Computed values

## gaseous CoCp(CO)(py)⁻, doublet, anion of: carbonyl(cyclopentadienyl)(pyridine)cobalt
ωB97X-D3(BJ) results
carbonyl ligand Hirshfeld spin population: -0.15
Hirshfeld N_α − N_β on the pyridine ligand: -0.84